DFT results

At the PBE+D3(BJ) level, W$_2$MoReSe$_8$ (space group P3m1, #156) (-2.25% biaxial strain in the (10-10) plane, other dimensions held) shows a mean nearest-neighbour distance of 2.515 angstrom, a minimum distance from Re to its nearest neighbors of 2.514 angstrom and a maximum first-shell bond length around rhenium of 2.529 angstrom. According to DFT-PBEsol, HfZr$_3$C$_2$N$_2$ (space group Pmm2, #25) (on the lattice of HfTi3C2N2) has a mean nearest-neighbour distance of 2.155 angstrom and an average of the 6 shortest interatomic distances from the Zr site of 2.176 angstrom. At the DFT-PBEsol level, Cs$_4$NaLiSb$_2$Cl$_{12}$ (space group I4/mmm, #139) (-3% uniaxial strain along [001], other dimensions held) shows a mean nearest-neighbour distance of 2.787 angstrom, a minimum distance from Cs to its nearest neighbors of 3.694 angstrom and a maximum first-shell bond length around cesium of 3.763 angstrom. At the DFT-PBE level, CrMoN$_2$ (space group P-3m1, #164) (on the lattice of WMoN2) shows a mean nearest-neighbour distance of 2.160 angstrom and an average of the 6 shortest interatomic distances from the Cr site of 2.130 angstrom.